Simulation summary

K2CdBr2Cl2 (space group C2/m) by HSE06 (remark: doubtful: the cell and its end members may not have kept one structure) → ΔE_mix vs. C2/m K2CdBr4 and C2/m K2CdCl4 0.811 meV per atom